{"compound": "low-density a-InGaZnO₄ model with ρ = 4.75 g·cm⁻³", "system": "O atom (bonded to 2 In, 1 Ga and 1 Zn at 1.85 to 2.48 Å), quenched sample no. 6, free of defects", "method": "HSE06 on r²SCAN geometries", "remark": "such values missed their lab check; a learned potential made the glass", "¹⁷O quadrupolar coupling constant C_Q [MHz]": 3.22}
{"compound": "bare Co(0001)", "system": "ordered monolayer of the carboxylic acid C3H6O2 (R-COOH → RCOO* + ½ H2, R = ethyl), 3.81 molecules per nm², 1 per cell", "method": "rev-vdW-DF2", "remark": "not checked against measurements; uncertain by about 0.2 μB", "adsorbate-induced shift in the spin moment of the FM slab [μB per molecule]": -0.1}
{"compound": "indium zinc oxide (amorphous, 1 In per 2 Zn)", "system": "Zn atom (neighbours O at 1.92, 1.96 and 2.06 Å; H at 1.63 Å; nearest metal Zn at 2.91 Å; 1.63 Å from the defect) at interstitial H (charge -1; as H on metal; nearest metals Zn at 1.6 Å, Zn at 1.8 Å, Zn at 2.3 Å, Zn at 3.1 Å and In at 3.3 Å)", "method": "HSE06 ΔSCF on r²SCAN geometries", "remark": "not checked against measurements; a learned potential made the glass; usually not the lowest form at this charge; includes a lasting rearrangement of the glass; without the cell's charged background, about 0.2 eV higher per unit of positive charge", "Zn 2p chemical shift in binding energy, referenced to the average of all Zn sites in the defect-free film [eV]": -0.11}
{"compound": "Pb2ZrTiO6", "space_group": "R3m", "system": "interstitial Mo", "method": "DFT (r2SCAN)", "remark": "the spin is unsure; a lower state may be missing", "unpaired electron count at charge 0": 2, "unpaired electron count at charge -1": 1}
{"compound": "a single Al adatom on Pd(111)", "method": "DFT (PBEsol)", "d_min(adatom–Pd) at the lowest-energy adsorption site [angstrom]": 2.36, "height above the topmost atom of the clean surface at the most stable adsorption site [angstrom]": 1.71, "q_Bader at the most stable adsorption site [e]": 1.28, "adatom local spin magnetic moment, magnitude, by Hirshfeld analysis at the energetically most favorable site [μ_B]": 0.00, "E_hcp − E_fcc [eV]": -0.064}
{"compound": "elemental rhodium (Rh)", "space_group": "Fm3̄m", "system": "substrate-free layer, 3.04 nm thick, parallel to the (100) plane, 16 atomic layers thick, [001] transport direction, T = 300 K", "method": "PBEsol + non-self-consistent spin-orbit coupling on rescaled r²SCAN geometries", "remark": "not checked against measurements", "Sharvin conductance per width GSh/W at a Fermi-level offset of -0.2 eV [G₀/nm]": 69.3, "Sharvin conductance per width GSh/W at a Fermi-level offset of -0.1 eV [G₀/nm]": 70.4, "Sharvin conductance per width GSh/W at a Fermi-level offset of +0.1 eV [G₀/nm]": 70.8, "Sharvin conductance per width GSh/W at a Fermi-level offset of +0.2 eV [G₀/nm]": 72.3}
{"compound": "HCOOH* → HCOO* + H* on Mo(110) already carrying 5.3 × 10¹⁴ Cl adatoms/cm²", "system": "in-plane cell area 1.12 nm²", "method": "r²SCAN+rVV10//rev-vdW-DF2", "remark": "the same calculation in rev-vdW-DF2 missed its lab check on clean surfaces' barriers; the barrier may be too high, as the path starts above the reactants' lowest state; the layer rearranges into a higher form than its reference, and a lower one may exist", "difference in gas-referenced transition-state energy between the covered and clean surfaces (covered − clean) [eV]": 0.79}
{"compound": "AlBr₃* → AlBr₂* + Br* on Al/Sc-terminated Al₃Sc(111)", "method": "rev-vdW-DF2", "remark": "this method missed its lab check", "reaction barrier measured from the adsorbed reactant [eV]": 0.08, "transition-state level on the energy profile, with the gas-phase reactant as zero [eV]": -1.96}
{"compound": "gaseous CrO2Cl⁺", "system": "singlet, cation of: chlorodioxochromium", "method": "ωB97X-D3(BJ)", "Hirshfeld partial charge on chromium [e]": 1.08, "per-atom O Hirshfeld charge [e]": -0.09, "Hirshfeld partial charge on chlorine [e]": 0.10}
{"compound": "α-cristobalite SiO₂(101) slab bearing 4.9 single silanols (≡Si-OH) per square nanometer of surface", "system": "band of the Si-Cl stretch of Cl bonded to Si (mixed with the skeletal bend at Si bonded to two C, Cl and O; one mode per cell) at the reacting site after the step O-H* + SiMe3Cl → O-SiMe2Cl* + CH4, in-plane cell area of 1.6 nm²", "method": "r²SCAN+rVV10", "remark": "such values missed their lab check in r2SCAN+rVV10; the product may have lower forms", "harmonic vibrational frequency [cm⁻¹]": 461, "harmonic freq. (deuterated, H → D) [cm⁻¹]": 444}
{"compound": "hcp-Ru(0001)/FeB-type-TiSi(010) interface", "system": "from bottom to top, interface supercell of 15:3 surface cells, strain no more than 1.6%, close-packed rows 8° off those of the crystal before", "method": "DFT (r2SCAN)", "remark": "an idealized interface", "Bader charge per area on the lower Ru (positive = electron loss) [e/nm²]": -4.9, "net charge per unit area of the upper TiSi from Bader analysis [e/nm²]": 4.9}
{"compound": "CaNiGe (calcium nickel germanide)", "space_group": "P4/nmm", "system": "at the r2SCAN equilibrium geometry", "method": "LAK + Boltzmann transport with a constant mean free path", "remark": "the same calculation in r2SCAN missed its lab check; so anisotropic that a polycrystal's value can lie far from the mean", "effective carrier density derived from the magnitude of the averaged Hall coefficient at 295 K [×10²² cm⁻³]": 4.03, "Hall mobility at 295 K divided by the mean free path in nm [cm2/V·s]": 1.29}
{"compound": "InMe3 adsorbed on θ-TaN(0001), with a full layer of NH in the places of the next N", "system": "non-dissociative adsorption, θ = 1.12 nm⁻²", "method": "r²SCAN+rVV10", "remark": "not checked against measurements; an idealized termination", "adsorbate binding energy Eb (more negative = stronger binding) [eV]": -0.73}
{"compound": "gaseous SiFClBr", "system": "name: bromochlorofluorosilyl radical", "method": "CCSD(T)//ωB97X-D3(BJ)", "adiabatic ionization energy [eV]": 7.99}
{"compound": "cubic rocksalt (B1) AlN with 8.33% neodymium substitution on the cation sublattice", "system": "cell and ions relaxed to zero stress, single Al₄₄Nd₄N₄₈ SQS cell", "method": "HSE06 on r²SCAN+rVV10 geometries", "remark": "not checked against measurements; 4f levels left out", "E_VBM − E_VBM(wurtzite), aligned at the anions [eV]": 0.57, "CBM relative to wurtzite CBM (aligned at the anions) [eV]": -0.51}
{"compound": "the reaction CHNH2* → CNH2* + H* on Si-terminated Mo3Si(110)", "method": "RPBE//rev-vdW-DF2", "reaction barrier measured from the adsorbed reactant [eV]": 1.09}
{"compound": "dissociative electron attachment to gas-phase GaH₂(PH₃) yielding H⁻ and GaH(PH₃)", "method": "r²SCAN-D4//ωB97X-D3(BJ)", "remark": "not checked against measurements", "reaction threshold energy from thermochemistry at 0 K [eV]": 1.44}
{"compound": "2H-aluminium nitride", "system": "O interstitial defect, charge state 0, defect concentration 1×10²⁰ cm⁻³, T = 300 K, within the RTA", "method": "HSE06 (partly with r²SCAN force constants) + T-matrix and Boltzmann transport", "remark": "the same calculation in r2SCAN missed its lab check", "frequency at which the cumulative κL reaches 50% of its total [THz]": 3.6, "phonon MFP Λ at κ_cum/κL = 50% [nm]": 460}
{"compound": "Si at the (101̄2)[12̄10] symmetric tilt grain boundary in hcp Ru", "system": "sitting substitutionally on Ru positions, solute excess counted as 2.92 solute atoms per nm²", "method": "LAK + Landauer transport", "remark": "the same calculation in r2SCAN missed its lab check on pure metals' clean boundaries; may not be converged", "increase in resistance-area product over the clean boundary [fΩ m²]": 0.015, "RA [fΩ m²]": 0.566, "average probability of electron reflection [%]": 49.7, "areal Landauer conductance [×10¹⁵ S/m²]": 0.8781}
{"compound": "the reaction Si2H6* → SiH3SiH2* + H* on Ir(111) precovered with 7.8 Si per nm²", "system": "1.03 nm² cell", "method": "RPBE//rev-vdW-DF2", "remark": "the reactant is unbound in this method, so this means little", "reaction barrier measured from the adsorbed reactant [eV]": 0.33}
{"compound": "clean (110) surface of tungsten", "system": "reaction Hf(NMe2)4 → Hf(NMe2)3* + NMe2* (Hf(NMe2)4 = tetrakis(dimethylamido)hafnium) at a full inhibitor layer of methanethiol (bound by MeSH → CH3S* + ½ H2; 8.1 per nm²), 1.48 nm² supercell, gas pressure 10 Pa", "method": "transition-state theory on r²SCAN+rVV10", "remark": "not checked against measurements; from a constrained structure, not a true saddle; the final products' energy is unknown; with estimated vibrations", "log10 of the site-normalised net rate (s⁻¹) at 150 °C, parallel reactions not considered": -62.8, "log10 of the site-normalised net rate (s⁻¹) at 250 °C, parallel reactions not considered": -52.1, "log10 of the site-normalised net rate (s⁻¹) at 350 °C, parallel reactions not considered": -44.9}
{"compound": "MnP-type rhodium monosilicide", "method": "rev-vdW-DF2", "remark": "not checked against measurements", "Gibbs free energy of formation at 200 °C (harmonic approximation) [eV per atom]": -0.780, "Gibbs free energy of formation at 300 °C (harmonic approximation) [eV per atom]": -0.780, "Gibbs free energy of formation at 400 °C (harmonic approximation) [eV per atom]": -0.780}
{"compound": "indium gallium oxide (amorphous, 2 In per 1 Ga)", "system": "O atom (bonded to 1 In and 2 Ga; 2.56 Å from the defect) at interstitial H (charge -1; as a hydroxyl; nearest metals In at 2.5 Å, Ga at 2.5 Å, In at 2.6 Å, In at 2.6 Å and In at 2.9 Å)", "method": "HSE06 on r²SCAN geometries", "remark": "such values missed their lab check; a learned potential made the glass; it may ionize in a larger cell; metals trap two of the electrons, and in HSE06 such forms are almost never as stable as charge +1; includes a lasting rearrangement of the glass", "¹⁷O quadrupolar coupling constant C_Q [MHz]": 2.64}
{"compound": "AB-type thermal ALD of IrSi (A = IrCl₃, B = SiH₄) on Si-terminated IrSi(011) (cell axes b < a < c)", "system": "doses: 10 Pa for 2 s then 100 Pa for 10 s, with 5 s purges", "method": "a mean-field microkinetic model on rev-vdW-DF2 (worse than guessing on published processes)", "remark": "this model missed its lab check; growth from the precursor alone may be false; some by-products' volatility is assumed; saturation is unsure, as dense layers rebuild the surface; self-limited growth, off the film's composition; the amount may depend on the film's assumed reach; growth may be false, as a reactant would probably just condense", "net number of Ir atoms deposited per unit area per cycle at 200 °C [atoms/nm²]": 8.0, "net number of Si atoms deposited per unit area per cycle at 200 °C [atoms/nm²]": 13}